{"compound": "Mg3IrGa3Ge2", "space_group": "P-62m", "system": "(10-10)-oriented surface, 5.9 Å slab", "method": "DFT (PBEsol)", "work function [eV]": 4.24}
{"compound": "RhPt4Al5", "space_group": "P4/m", "system": "(110) surface, 14.3 Å film", "method": "DFT (PBEsol)", "work function [eV]": 4.55}
{"compound": "TiSn4Se10", "system": "ultrathin sheet", "method": "DFT (PBEsol)", "work function [eV]": 5.74}
{"compound": "BaCaPt2Ga2", "space_group": "P-3m1", "system": "(11-20) surface, 6.6 Å film", "method": "DFT (PBEsol)", "work function [eV]": 3.19}
{"compound": "Nb4ZnSnC2", "space_group": "P-6m2", "system": "(11-20)-oriented surface, 4.8 Å slab", "method": "DFT (PBEsol)", "work function [eV]": 3.96}
{"compound": "Ta4In", "space_group": "C2/m", "system": "(100)-oriented surface, 13.5 Å slab", "method": "MVS", "work function [eV]": 4.16}
{"compound": "YNiZn3", "space_group": "P2_1/m", "system": "(100)-oriented surface, 12.1 Å slab", "method": "vdW-DF", "work function [eV]": 2.55}
{"compound": "In5Sn6", "space_group": "C2/m", "system": "(110) surface, 10.8 Å film", "method": "DFT (PBEsol)", "work function [eV]": 4.07}
{"compound": "TiMo3", "space_group": "Fm-3m", "system": "(110)-oriented surface, 4.4 Å slab", "method": "DFT (PBEsol)", "work function [eV]": 4.56}
{"compound": "AgZnGa", "system": "slab model of the (11-20) surface, around 9 angstroms thick, outermost silver swapped out for copper", "method": "hybrid DFT (HSE06)", "remark": "doubtful", "work function [eV]": 4.26}
{"compound": "Ti3C2O", "space_group": "C2/m", "system": "(010)-oriented surface, 13.6 Å slab", "method": "r2SCAN+D3(BJ)-ATM", "work function [eV]": 3.04}
{"compound": "Au5Cu", "system": "(100) film, about 10 Å thick, with Pd for the outermost Au", "method": "WC", "work function [eV]": 4.93}
{"compound": "NiAu5In4", "space_group": "C2/m", "system": "(110)-oriented surface, 11.8 Å slab", "method": "HISS", "work function [eV]": 4.33}
{"compound": "Y3Ni2AuIn3", "space_group": "P-62m", "system": "(10-10) surface, 19.5 Å film", "method": "vdW-DF2", "work function [eV]": 3.80}
{"compound": "NpFe2Si2", "space_group": "I4/mmm", "system": "(100)-oriented surface, 3.9 Å slab", "method": "PBEsol+SOC", "remark": "doubtful", "work function [eV]": 4.42}
{"compound": "ordered Ba0.5Ca0.5", "space_group": "P4/nmm", "system": "(100)-oriented surface, 9.3 Å slab", "method": "hybrid DFT (HSE06)", "work function [eV]": 2.52}
{"compound": "Cu2Al3", "space_group": "P-3m1", "system": "(11-20) surface, 8.2 Å film", "method": "MS-B86bl", "work function [eV]": 4.38}
{"compound": "Zr5CN4", "space_group": "Immm", "system": "(010)-oriented surface, 9.1 Å slab", "method": "hybrid DFT (HSE06)", "work function [eV]": 2.12}
{"compound": "TiPd", "space_group": "P4/mmm", "system": "(110) surface, 9.9 Å film", "method": "SCAN+rVV10", "work function [eV]": 4.31}
{"compound": "LaCoGe2", "space_group": "Cmcm", "system": "(001)-oriented surface, 6.3 Å slab", "method": "DFT (r2SCAN)", "work function [eV]": 3.86}
{"compound": "HfCrAl4", "space_group": "Pmma", "system": "(001) surface, 19.7 Å film", "method": "hybrid DFT (HSE06)", "work function [eV]": 4.13}
{"compound": "AgSn", "space_group": "I4/m", "system": "(100) surface, 10.6 Å film", "method": "DFT (PBEsol)", "work function [eV]": 4.34}
{"compound": "AgIn4", "space_group": "I4/m", "system": "(100)-oriented surface, 6.9 Å slab", "method": "DFT (PBEsol)", "work function [eV]": 4.15}
{"compound": "Ti2Ge", "space_group": "P63/mmc", "system": "(11-20) surface, 13.4 Å film", "method": "DFT (r2SCAN)", "remark": "doubtful", "work function [eV]": 4.27}
{"compound": "HfTiNiSi2", "space_group": "I-4m2", "system": "(100) surface, 9.5 Å film", "method": "r2SCAN+rVV10", "work function [eV]": 4.15}
{"compound": "Ti4CuZn", "system": "slab model of the (110) surface, around 10 angstroms thick, outermost copper swapped out for nickel", "method": "hybrid DFT (HSE06)", "remark": "doubtful: the cells may be in different spin or electronic states, so their differences needn't come from the stated change", "work function [eV]": 3.85}
{"compound": "Au2GaSn2", "space_group": "Cmc2_1", "system": "(110)-oriented surface, 8.1 Å slab", "method": "DFT (PBEsol)", "work function [eV]": 4.22}
{"compound": "Y5CuGa4", "space_group": "P4/mmm", "system": "(101)-oriented surface, 6.8 Å slab", "method": "DFT (PBEsol)", "work function [eV]": 3.60}
{"compound": "Mg6MnGa2", "system": "slab model of the (10-10) surface, ~14 Å thick, indexed on the ordered crystal's axes", "method": "BEEF-vdW", "remark": "not the ground state", "work function [eV]": 3.98}
{"compound": "Co2PdAl3", "space_group": "P4/mmm", "system": "(110)-oriented surface, 7.9 Å slab", "method": "hybrid DFT (HSE06)", "remark": "doubtful", "work function [eV]": 4.80}
{"compound": "Rh2ZnGe", "space_group": "P4/mmm", "system": "(110)-oriented surface, 4.2 Å slab", "method": "hybrid DFT (HSE06)", "work function [eV]": 4.72}
{"compound": "Hf2Ta3VC6", "space_group": "C2/m", "system": "(100)-oriented surface, 9.4 Å slab", "method": "DFT (r2SCAN)", "work function [eV]": 3.56}